First-principles data

bare MgO(100), surface Mg atom (bonded to 5 O, and to N of the adsorbate; 0.1 Å above the adsorbate-free surface's top heavy atom) beside intact adsorbed SiMe3(NMe2), coverage 0.71 per nm²; HSE06 ΔSCF on r2SCAN+rVV10 geometries (remark: its lab check passed, but had no case like this; its calibration, in a metal, may not carry over); binding energy E_b of the magnesium 2p3/2 level with respect to the vacuum level of the surface without adsorbates (calibrated to one measured line): 53.70 eV